DFT results

r²SCAN predicts that Zn2AlBiO6 (R3, rhombohedral) ((11-20) plane strained biaxially by -2%) (remark: doubtful: the result may have an error that comes from the set-up or the analysis) has a longest distance from Zn to its first shell of neighbours of 2.279 Å.
rVV10 predicts that VClBr3 (Pmn2_1, orthorhombic) has a lowest optical phonon at the zone centre (negative if imaginary) of 21.04 cm⁻¹.
GGA-PBEsol gives ordered PdNi2Zn0.5Cd2.5 (I4/mmm, tetragonal) a lowest optical phonon at the zone centre (negative if imaginary) of 73.58 cm⁻¹.
PBEsol+DMFT predicts that Re2FeSn3 (Cmmm, orthorhombic) has a largest lasting moment of a d shell in the paramagnet of 1.956 μB, a largest instantaneous moment of a d shell of 2.353 μB and a mass enhancement of the quasiparticles of 3.252.